DFT results

r²SCAN+rVV10 shifted to the HSE06 gap predicts that CuBe2GaTe4 [I-42m] has a calculated absorption onset relative to the band gap of 0.75 eV, a direct absorption onset at α = 10 μm⁻¹ of 2.69 eV, a linear absorption coefficient (direct transitions, 589 nm) of 0.00 per μm and a theoretical maximum power conversion efficiency of a 0.5 μm thick solar cell from direct absorption of 9.2 %. r²SCAN shifted to the HSE06 gap predicts that tetragonal Ta$_4$Pt$_5$Sn$_5$ intermetallic [I-4] has a calculated absorption onset relative to the band gap of 0.47 eV, a direct absorption onset at α = 10 μm⁻¹ of 2.04 eV, a linear absorption coefficient (direct transitions, 589 nm) of 16 per μm and a theoretical maximum power conversion efficiency of a 0.5 μm thick solar cell from direct absorption of 17.1 %. r²SCAN+rVV10 shifted to the HSE06 gap gives CaGd2Po4 [P2/m] a calculated absorption onset relative to the band gap of 0.81 eV, a direct absorption onset at α = 10 μm⁻¹ of 2.14 eV, a linear absorption coefficient (direct transitions, 589 nm) of 6.4 per μm and a theoretical maximum power conversion efficiency of a 0.5 μm thick solar cell from direct absorption of 13.2 %. r²SCAN+rVV10 shifted to the HSE06 gap predicts that rhombohedral francium terbium telluride (FrTbTe$_2$) [R-3m] (remark: 4f levels left out) has a calculated absorption onset relative to the band gap of 0.80 eV, a direct absorption onset at α = 10 μm⁻¹ of 2.76 eV, a linear absorption coefficient (direct transitions, 589 nm) of 0.00 per μm and a theoretical maximum power conversion efficiency of a 0.5 μm thick solar cell from direct absorption of 6.3 %. r²SCAN+rVV10 shifted to the HSE06 gap gives orthorhombic NbAg$_3$Te$_2$S$_2$ [Cmm2] a calculated absorption onset relative to the band gap of 0.46 eV, a direct absorption onset at α = 10 μm⁻¹ of 2.58 eV, a linear absorption coefficient (direct transitions, 589 nm) of 0.00 per μm and a theoretical maximum power conversion efficiency of a 0.5 μm thick solar cell from direct absorption of 13.6 %. r²SCAN+rVV10 shifted to the HSE06 gap predicts that orthorhombic VRb$_3$Te$_2$Se$_2$ [Fmm2] has a calculated absorption onset relative to the band gap of 0.03 eV, a direct absorption onset at α = 10 μm⁻¹ of 2.14 eV, a linear absorption coefficient (direct transitions, 589 nm) of 8.7 per μm and a theoretical maximum power conversion efficiency of a 0.5 μm thick solar cell from direct absorption of 27.4 %. r²SCAN+rVV10 shifted to the HSE06 gap gives monoclinic cesium silver indium bromide (CsAgInBr$_6$) [C2] a calculated absorption onset relative to the band gap of 0.07 eV, a direct absorption onset at α = 10 μm⁻¹ of 1.28 eV and a theoretical maximum power conversion efficiency of a 0.5 μm thick solar cell from direct absorption of 21.1 %. r²SCAN+rVV10 shifted to the HSE06 gap gives rhombohedral CsHgAl2Cl8 [R-3] a calculated absorption onset relative to the band gap of 2.53 eV, a direct absorption onset at α = 10 μm⁻¹ of 3.96 eV, a linear absorption coefficient (direct transitions, 589 nm) of 0.00 per μm and a theoretical maximum power conversion efficiency of a 0.5 μm thick solar cell from direct absorption of 0.1 %.